We ran DFT (PBEsol) on the band of the rock of CH2 bonded to C and N (mixed with the rock of CH3 bonded to C; one mode per cell) at the reacting site after the step (O)2Hf(NEtMe)2* + H2O → (O)2Hf(NEtMe)(OH)* + HNEtMe (earlier: Hf(NEtMe)4 binds at O-H and loses NEtMe as HNEtMe, then the grafted group loses NEtMe as HNEtMe to another O-H) on amorphous SiO2 with 4.1 OH per nm² (1.5 nm² cell) (remark: not checked against measurements; one small patch, and a learned potential made the glass; the product may have lower forms; rough, from few k-points) and found that its integrated IR absorption intensity per cell, summed over both in-plane polarisations is 6.5 km/mol.
We ran DFT (PBEsol) on the band of the antisymmetric stretch of H bonded to Ru and Si (one mode per cell) at the reacting site after the step Si-H* + Ru(EtCp)(dmpd) → Si-Ru(EtCp)* + Hdmpd (dmpd = 2,4-dimethylpentadienyl) on 2×1-reconstructed (100) face of silicon with one hydrogen atom chemisorbed on every dimer atom (cell covering 1.2 square nanometres) (remark: not checked against measurements; the product may have lower forms) and found that its IR intensity per cell with the field normal to the surface is 4.5 km/mol.
We ran DFT (PBEsol) on the band of the symmetric C-H stretch of CH3 bonded to Al (one mode per cell) at the reacting site after the step O-H* + O-AlMe2* → (O)2AlMe* + CH4 (earlier: AlMe3 monomer binds at O-H and loses Me as CH4) on amorphous InGaZnO4 surface carrying 6.9 × 10¹⁴ OH/cm² (cell covering 1.2 square nanometres) (remark: not checked against measurements; one small patch, and a learned potential made the glass; another conformer than in r2SCAN+rVV10; the product may have lower forms) and found that its IR intensity per cell with the field normal to the surface is 3.4 km/mol.
When the band of the antisymmetric deformation of CH3 bonded to N (mixed with the umbrella of CH3 bonded to N; the 3rd highest in wavenumber of 3 such; one mode per cell) at the reacting site after the step SiMe3(NMe2) → SiMe3* + NMe2* on Ru(0001), with a quarter layer of O in hcp hollows (2×2) (cell covering 1.0 square nanometres) is calculated with r2SCAN+rVV10 (remark: not checked against measurements; the product may have lower forms), the IR intensity per cell with the field normal to the surface is 0.4 km/mol.
When the band of the rock of CH3 bonded to N (mixed with the antisymmetric deformation of CH3 bonded to N; the highest in wavenumber of 3 such; one mode per cell) at the reacting site after the step N-H* + Mo(NtBu)2(NMe2)2 → N-Mo(NtBu)2(NMe2)* + HNMe2 on β-Si3N4(0001) with 6.0 NH2 and 6.0 NH per nm² (1.5 nm² cell) is calculated with rev-vdW-DF2 (remark: not checked against measurements; the product may have lower forms), the IR intensity per cell with the field normal to the surface is 0.0 km/mol.